Simulation summary

| Crystal | Space group | Case | Functional | Result |
|---|---|---|---|---|
| La-Mg-In compound La₄MgIn₃ | I4/mmm | - | r2SCAN | ε1 at 633 nm -0.66; dielectric loss factor ε″ at 633 nm wavelength 21 |
| LiY6In5 | Cmmm | - | r2SCAN | CIELAB lightness 80; a* -1; colour coordinate b* 2; CIELAB chroma 2 |
| Ca6MgNi2 | Immm | - | r2SCAN | atomic volume 30 A^3/atom |
| InAlRuO₆ (indium aluminum ruthenium oxide) | P3̄1c | - | r2SCAN | In 5s projected DOS at the Fermi level (states/eV per In atom) 0.009; In 5p projected DOS at the Fermi level (states/eV per In atom) 0.016; Al 3p projected DOS at the Fermi level (states/eV per Al atom) 0.021; Ru 4d projected DOS at the Fermi level (states/eV per Ru atom) 0.96; O 2p projected DOS at the Fermi level (states/eV per O atom) 0.30 |
| HfNbMn4 | F-43m | - | r2SCAN | plasma frequency ωp 0.88 eV; rms Fermi velocity ⟨v_F²⟩^(1/2) 1.12 ×10⁵ m/s; product of electrical resistivity ρ and carrier mean free path λ 78.1 ×10⁻¹⁶ Ω m² |
| Hf-Nb-Sn compound HfNbSn | I4mm | Mössbauer signal from 119Sn nuclei | r2SCAN | Sn isomer shift relative to CaSnO₃ or SnO₂ 1.57 mm/s; quadrupole splitting ΔEQ of Sn 0.16 mm/s; principal EFG component Vzz at the Sn site -1.88 ×10²¹ V/m²; η of the EFG at Sn 0.00 |
| LaRh₃Si₂ (lanthanum rhodium silicide) | P6/mmm | - | r2SCAN | ε1 at 633 nm 1.6; dielectric loss factor ε″ at 633 nm wavelength 15 |
| Fr₂PaAt₆ | Fm3̄m | - | r2SCAN+rVV10 | closest Pa–At contact distance 3.12 Å; closest Fr–At contact distance 4.31 Å |